Calculated properties

Crystal & Symmetry & System & Method & Result & experiment \\
\hline
lithium silicofluoride & P321, #150 & - & r2SCAN+rVV10 & ρ 3.05 g/cc; ΔE vs. competing phases -89 meV/atom; cohesive energy 4.91 eV per atom & density 2.8 g/cm³ (hexagonal) \\
ordered InTe0.5S2.5 & P1, #1 & - & r2SCAN+rVV10 & formation energy from the elements -0.37 eV per atom & - \\
CuPtSn2 & P-3m1, #164 & - & r2SCAN, with the LDA for the positron & defect-free positron lifetime τ_bulk 170.3 ps & - \\
ErZnGe & P63/mmc & - & r2SCAN & formation energy from the elements -0.75 eV per atom & - \\
Ir3Si4 & Pnma, #62 & (101) surface plane & r2SCAN & surface energy σ 1.97 J/m2 & - \\
olivine-type Mg2Se4Si & - & (121) surface plane & r2SCAN+rVV10 & surface energy σ 0.55 J/m2 & - \\
Ni3O8SnZn2 & C2/m, #12 & (110) surface plane & r2SCAN & E_vac − EF 4.25 eV & - \\
Co3Pt5 & Cmmm, #65 & - & r2SCAN & net magnetization 1.03 μB/atom & - \\
B2Pd13 & P-1, #2 & (010) surface plane & r2SCAN & E_vac − EF 4.67 eV & - \\
HfPd6Ta & P4/mmm, #123 & - & r2SCAN & mean atomic volume 15.5 A^3/atom & - \\
GeO6TeZn & P4_2nm, #102 & - & HSE06 & formation energy from the elements -1.30 eV per atom & - \\
LiTe10Ti5 & P-1, #2 & - & r2SCAN+rVV10 & modulus of rigidity 22 GPa; E-modulus 53 GPa & - \\
stannite Ag2Se4SiZn & I-42m, #121 & - & HSE06 & computed band-gap energy 1.45 eV & - \\
CLaZn & C2/m, #12 & compare: mixture & PBEsol against the same mixture relaxed again & ΔE vs. competing-phase mixture (PBEsol) 21 meV/atom & - \\
CrO6SbY & P-31c, #163 & - & r2SCAN+U & formation energy from the elements -2.46 eV per atom & - \\
Co4SmSn6 & I-42m, #121 & (101) surface plane & r2SCAN+rVV10 & surface energy σ 1.21 J/m2 & - \\
Al4CaY & F-43m, #216 & (100) surface plane & r2SCAN & surface energy σ 1.21 J/m2 & - \\
forsterite (dimagnesium silicate) & - & - & NEVPT2 & Ni²⁺ ³A_2 → ³T_2 transition energy 1.103 eV; d–d excitation energy to the ³T_1(F) state of nickel(II) 1.87 eV; Ni²⁺ ³T_1(P) band position 3.44 eV & - \\
AgAlSSe & Cc, #9 & neutral silver vacancy defect & r2SCAN+rVV10 with the RPA's correction & RPA-corrected E_f(V_Ag) 1.32 eV & - \\
CuLiSb & F-43m, #216 & - & r2SCAN & net magnetization 0.00 μB/atom & - \\
Ca7N9V3 & P2_1/m, #11 & - & r2SCAN & ρ 3.46 g/cc; ΔE vs. competing phases 28 meV/atom; cohesive energy 5.10 eV per atom & - \\
YNiRh2B & P4/mmm & - & r2SCAN & net magnetization 0.00 μB/atom & - \\
Cu2GeSe2Te & Imm2, #44 & - & r2SCAN+rVV10 & modulus of rigidity 29 GPa; E-modulus 76 GPa & - \\
Ge2Mg5Sr & Immm, #71 & - & LDA & K0 48 GPa & - \\